compound, symmetry, theory, volume [Å³/atom]
In4PAsSb2, "P3m1, no. 156", r²SCAN, 31.1